At the ωB97M-V/SMD//B3LYP-D4 level, the third intermediate in the aqueous cleavage of the Si-Si bond of SiF2-Si on an edge of a ten-atom cage cut from silicon and capped with H, as on a (100) face (a cluster model of silicon) by F⁻ with NH4⁺ (3 further explicit waters, etchant at 1 mol/L, its parts already together, associative path; at this point: with the bond broken and a new group on the center) shows an IAO atomic charge at the Si centre of 1.66 e, an IAO partial charge of the leaving silicon atom of -0.40 e and a Wiberg bond index (WBI) for the new Si-O bond of 0.42.

According to ωB97M-V/SMD//B3LYP-D4, the second intermediate in the aqueous cleavage of the Si-Si bond of SiH2-Si on an edge of a ten-atom cage cut from silicon and capped with H, as on a (100) face (a cluster model of silicon) by HF2⁻ with NH4⁺ (3 further explicit waters, etchant at 1 mol/L, its parts already together, associative path; at this point: with the bond broken and a new group on the center) has an IAO atomic charge at the Si centre of 0.93 e, an IAO partial charge of the leaving silicon atom of -0.39 e and a Wiberg bond index (WBI) for the new Si-F bond of 0.59.